DFT results

Si (silicon) (Fd-3m, no. 227), interstitial Pd at the perfect 60° dislocation, Burgers vector 1/2⟨110⟩, line along ⟨110⟩, glide plane (111), core structure: glide set, with a 5/7 ring and its core atoms paired along the line, one defect per 15.4 Å of line by r2SCAN => distance between palladium and its closest atom in the bulk, charge 0 2.46 Å, Lowdin charge of Pd, bulk defect in charge state 0 0.43 e, ΔV_rel (bulk, q = 0) 7.8 Å³